DFT results

KCuCrCl6 (space group C2, no. 5)
functional: r2SCAN+U+rVV10
⟨μ_spin(Cu)⟩ including induced moments: 1 Bohr magnetons
⟨μ_spin(Cr)⟩ including induced moments: 3 Bohr magnetons

dirubidium chromium tetrachloride (space group I4/mmm, no. 139)
functional: DFT-r2SCAN
⟨μ_spin(Cr)⟩ including induced moments: 3.99 Bohr magnetons

Na2VBr2Cl2 (space group Cmmm)
functional: r2SCAN+U+rVV10
⟨μ_spin(V)⟩ including induced moments: 3 Bohr magnetons

Na4FeSbO6 (space group C2, no. 5)
functional: r2SCAN+U
⟨μ_spin(Fe)⟩ including induced moments: 5 Bohr magnetons

AgGeTeO6 (space group C2/c, no. 15)
functional: DFT-r2SCAN
⟨μ_spin(Ag)⟩ including induced moments: 0.89 Bohr magnetons

EuAu2In4 (space group Pnma, no. 62)
functional: r2SCAN+U
⟨μ_spin(Eu)⟩ including induced moments: 7.1 Bohr magnetons

YTiAs (space group P4/nmm, no. 129)
functional: DFT-r2SCAN
⟨μ_spin(Y)⟩ including induced moments: 0.46 Bohr magnetons
⟨μ_spin(Ti)⟩ including induced moments: 0.11 Bohr magnetons

Li4EuN2 (space group I41/amd, no. 141)
functional: r2SCAN+U
⟨μ_spin(Eu)⟩ including induced moments: 7 Bohr magnetons

CrBe12 (space group I4/mmm, no. 139)
functional: DFT-r2SCAN
⟨μ_spin(Cr)⟩ including induced moments: 1.95 Bohr magnetons

LiAc3Mn2O9 (space group P-3m1)
functional: r2SCAN+U
⟨μ_spin(Mn)⟩ including induced moments: 3 Bohr magnetons

RbCdVCl6 (space group C2, no. 5)
functional: r2SCAN+U+rVV10
⟨μ_spin(V)⟩ including induced moments: 2 Bohr magnetons

KPdAlF6 (space group P312, no. 149)
functional: DFT-r2SCAN
⟨μ_spin(Pd)⟩ including induced moments: 2 Bohr magnetons